{"compound": "La3Mg5", "space_group": "Im-3m", "method": "r²SCAN", "λ at the reflectance dip [nm]": 580, "reflectance at the dip [%]": 55}
{"compound": "Ti9C4O2", "space_group": "P-3c1", "method": "r²SCAN", "electric field gradient Vzz at O [×10²¹ V/m²]": -0.64, "η of the EFG at O": 0.00, "O quadrupolar coupling constant CQ (absolute value) [MHz]": 0.398, "highest-frequency O NQR line [MHz]": 0.119}
{"compound": "MgZr2", "space_group": "I4/mmm", "method": "r²SCAN", "absorption cross section per particle volume (C_abs/V) for a small sphere immersed in water, 400 to 700 nm [μm²/μm³]": 13, "absorption cross section per particle volume (C_abs/V) for a small sphere immersed in water, 700 to 1350 nm [μm²/μm³]": 4.5}
{"compound": "UCo2Ge2", "space_group": "C2/m", "method": "r²SCAN", "mean U Bader volume [Å³]": 20.1, "mean Co Bader volume [Å³]": 13.3, "mean Ge Bader volume [Å³]": 15.9}
{"compound": "Sc2MnAl3", "space_group": "P63/mmc", "method": "r²SCAN", "mean Sc Bader volume [Å³]": 12.7, "mean Mn Bader volume [Å³]": 21.6, "mean Al Bader volume [Å³]": 19.8}
{"compound": "AgInGeTe4", "space_group": "I-4", "method": "r2SCAN+rVV10", "per-atom electron population of the occupied Ag(4d) states": 9.9, "band center ε_4d − E_VBM of occupied Ag states [eV]": -3.81, "per-atom electron population of the occupied In(5s) states": 1.1, "band center ε_5s − E_VBM of occupied In states [eV]": -6.04, "per-atom electron population of the occupied In(5p) states": 1.8, "per-atom electron population of the occupied Ge(4s) states": 1.4}
{"compound": "BaLaTi2O6", "space_group": "P4/mmm", "method": "r2SCAN+U", "net magnetization [μB per atom]": 0.10}
{"compound": "KLu(SeO4)2", "space_group": "R-3", "method": "r²SCAN", "energy above the ground-state hull [meV atom⁻¹]": 5, "E_coh [eV per atom]": 4.41, "ρ_calc [g/cm³]": 4.51}